DFT results

Ru2Mo2CAs3 (space group P3m1, #156) by PET-MAD-S 1.6 (machine-learned potential) → elastic constant C44 92.69 GPa, Poisson's ratio (Hill average) 0.316, longitudinal speed of sound in a polycrystal 5.265 km/s, transverse speed of sound in a polycrystal 2.732 km/s, elastic Debye temperature 378.1 K
CoPtAl2 (space group P4/mmm) by PET-OMat-S (machine-learned potential) → elastic constant C44 99.56 GPa, Poisson's ratio (Hill average) 0.383
scandium indium nitride Sc4InN5 (space group R-3m, #166) by MACE-MPA-0 (machine-learned potential) → elastic constant C44 110.0 GPa, Poisson's ratio (Hill average) 0.218, longitudinal speed of sound in a polycrystal 8.298 km/s, transverse speed of sound in a polycrystal 4.984 km/s, elastic Debye temperature 720.8 K
hafnium aluminum carbide Hf5Al2C3 (space group R-3m, #166) by SevenNet-0 (machine-learned potential) → elastic constant C44 60.30 GPa